Computed values

Crystal, System, Theory, Remark, Standard Gibbs energy change at 25 °C [kJ/mol]
"aqueous conversion of C10H17N2O8⁺ (singlet, protonated at amine N ×2 and carboxyl O ×3) to C10H17N2O8⁺ (singlet, protonated at amine N and carboxyl O ×4)", "ligand, in any protonation state: ethylenediaminetetraacetate", PBE0-D3(BJ)/SMD//B3LYP-D4 with no outer waters, not checked against measurements, -1.8